crystal & space group & case & functional & remark & E$_{f}$ [eV] \\
\hline
TaW$_{3}$S$_{4}$Se$_{4}$ & P3m1 & neutral Ta$_{W}$ (next to 6 Se), 36-atom cell, from the pure elements & PBE+D3(BJ) & - & -0.54 \\
InGa$_{2}$Al$_{3}$P$_{6}$ & P31m & neutral Vac$_{Al}$, 36-atom cell, from the pure elements & SevenNet-l3i5 (machine-learned potential) & - & 3.87 \\
GaP & R$\bar{3}$m & neutral P$_{i}$, 28-atom cell, Ga-rich & DFT (LDA) & - & 3.45 \\
BiSb$_{3}$Te$_{6}$ & - & neutral Vac$_{Te}$ (site 6 of 6) in a sheet, 20-atom cell, from the pure elements & PBE+D3 & doubtful: it includes the strain energy of another functional's geometry & 1.37 \\
ordered Ge$_{0.5}$Si$_{0.5}$C & P3m1 & neutral C$_{Si}$ (site 2 of 2), 32-atom cell, from the pure elements & DFT-PBEsol & - & 4.28 \\
Ga$_{5}$AlP$_{3}$As$_{3}$ & Pm & neutral Vac$_{As}$ (site 2 of 3), 24-atom cell, from the pure elements & MACE-MPA-0 (machine-learned potential) & - & 2.82 \\
BiSb$_{3}$SeTe$_{5}$ & - & neutral Vac$_{Te}$ (site 2 of 5) in a sheet, 20-atom cell, from the pure elements & DFT-PBEsol & - & 1.26 \\
paraelectric SbSI & Pnma & neutral Sb$_{S}$, 24-atom cell, from the pure elements & r2SCAN+D3(BJ) & - & 1.85 \\
Mo$_{3}$GeSi$_{5}$ & Fmm2 & neutral Vac$_{Si}$ (next to 3 Ge, 5 Mo and 2 Si), 27-atom cell, from the pure elements & r2SCAN+SOC & doubtful: it includes the strain energy of another functional's geometry & 2.68 \\
Pb$_{3}$ZrTi$_{2}$O$_{9}$ & Cm & neutral Vac$_{Pb}$ (5-fold site), 30-atom cell, from the pure elements & DFT-PBEsol & - & 4.75 \\
Sn4S7Se & Pm & neutral Sn interstitial, 24-atom cell, from the pure elements & r2SCAN+D3(BJ) & doubtful & 0.97 \\
Hf$_{2}$SnSiO$_{8}$ & I$\bar{4}$m2 & neutral Vac$_{Hf}$ (4-fold site), 48-atom cell, from the pure elements & DFT-PBE & - & 16.40 \\
SrSi$_{2}$ & Pnma & neutral Vac$_{Sr}$ (9-fold site), 24-atom cell, Si-rich & DFT (r2SCAN) & doubtful: it includes the strain energy of another functional's geometry & 3.33 \\
BaThBr$_{6}$ & Pmma & neutral Vac$_{Br}$ (7-fold site), 32-atom cell, from the pure elements & rVV10 & doubtful: this method may have relaxed the cell to another structure than the given one & 3.33 \\
TaMo$_{3}$S$_{6}$Se$_{2}$ & Pm & neutral Vac$_{S}$ (site 5 of 6), 24-atom cell, from the pure elements & optB88-vdW & doubtful: it includes the strain energy of another functional's geometry & 3.46 \\
Sn$_{2}$SiGe$_{3}$ & P3m1 & neutral Vac$_{Ge}$ (next to 1 Ge and 3 Sn), 24-atom cell, from the pure elements & DFT-PBE & doubtful: it includes the strain energy of another functional's geometry & 1.07 \\